DFT results

La4BiPS2 [P2/m] by r²SCAN+rVV10 -> CIE L* 59, CIELAB a* (+ red, − green) -3, colour coordinate b* -3, CIELAB chroma C* 4
monoclinic ordered ZrGe0.75Si0.25 [Pm, monoclinic] by DFT (r2SCAN) -> CIE L* 74, CIELAB a* (+ red, − green) 2, colour coordinate b* 3, CIELAB chroma C* 4
tetragonal Ba2PdPt3Ga4 intermetallic [P-4m2, tetragonal] by DFT (r2SCAN) -> CIE L* 82, CIELAB a* (+ red, − green) -2, colour coordinate b* 13, CIELAB chroma C* 14
tetragonal gallium germanide (Ga3Ge) [P4/mmm, tetragonal] by DFT (r2SCAN) -> CIE L* 95, CIELAB a* (+ red, − green) 1, colour coordinate b* -2, CIELAB chroma C* 2